Simulation summary

hybrid DFT (HSE06) predicts that K2TbYSe4 (space group P2/m, monoclinic) (remark: 4f levels left out) has a calculated band gap of 2.7 eV.